| Crystal | Functional | Remark | Formation energy relative to HF(g), CH4(g) and H2(g) [eV] |
|---|---|---|---|
| CF3 on Ir(100) | rev-vdW-DF2 | this method missed its lab check | 1.93 |